Calculated properties

## rutile TiO2 with 2 Al for Ti and 2 F for O in 8 formula units, lowest arrangement found, stress-free, space group Cm
r²SCAN+rVV10 results
remark: not checked against measurements
average length of the bonds to aluminum: 1.891 Å
shortest Al–ligand distance: 1.866 Å
Al effective coordination number: 6
largest aluminum shift from the ideal position: 0.02 Å
average length of the bonds to titanium: 1.929 Å
shortest Ti–ligand distance: 1.778 Å

## the aqueous cleavage of the B-O bond of [B(OH)F2-OSiH3]⁻ (a cluster model of borosilicate glass) by H3PO4, 3 further explicit waters, etchant at 1 mol/L, dissociative path
PBE0-D3(BJ)/SMD//B3LYP-D4 results
remark: this method missed its lab check
ΔG(separated reactants → reactant complex) at 25 °C: 1.2 kJ/mol
Gibbs energy of the first transition state relative to the separated reactants (B-O breaks and H transfer, 25 °C): 53.4 kJ/mol
ΔG(intermediate) vs. separated reactants (bond broken, site left vacant, 25 °C): 47.8 kJ/mol
ΔG of the product complex vs. separated reactants (25 °C): 0.4 kJ/mol

## thermal ALD of Ni2Si on Ni-terminated δ-Ni2Si(100) (axes b < a < c) from Ni(dmap)2, then SiHCl3, then H2, doses: 10 Pa for 2 s then 100 Pa for 10 s then 100 Pa for 10 s, with 5 s purges, dmap: 1-dimethylamino-2-propoxide
a mean-field microkinetic model on RPBE//rev-vdW-DF2 (worse than guessing on published processes) results
remark: this model missed its lab check; growth from the precursor alone may be false; the model has no sink for the precursor's carbon, so any that stays limits growth; some by-products' volatility is assumed; no growth of Ni2Si; that may be false, as this functional puts deposition too far uphill; not yet steady
net areal density of Ni atoms added per cycle at 100 °C: 0.0055 atoms/nm²
net areal density of Si atoms added per cycle at 100 °C: 0.00 atoms/nm²

## clean (001) surface of germanium with 2×1 periodicity, reaction 2 As (top layer) → As2(g) + a dimer vacancy (desorption of a group V dimer) at the two atoms of one dimer (bare As and bare As), A = 2.56 nm² per surface cell
HSE06-D3(BJ)//r²SCAN+rVV10 results
remark: not checked against measurements
reaction energy including product desorption: 5.03 eV